alpha-aluminum oxide, Rh_Al defect, charge -2, spin 1, about C3 symmetry, nucleus: O with 4 Al at 1.80 to 2.08 Å, 4.25 Å from the atom with the most spin, mean of 3 alike; HSE06 (remark: the sign means little, as η is near 1); quadrupole coupling eQVzz/h of ¹⁷O -2.24 MHz; field-gradient asymmetry η 0.92
monoclinic hafnia, nearest-neighbor N_O–Nb_Hf pair, charge -1, spin 1/2, on the O site with 4 Hf at a mean 2.20 Å, about C1 symmetry, nucleus: O with 2 Hf at 2.01 to 2.14 Å and 1 Nb at 2.05 Å, 2.05 Å from the atom with the most spin; DD-PBE0 on HSE06 geometries (remark: the sign means little, as η is near 1); quadrupole coupling eQVzz/h of ¹⁷O -1.61 MHz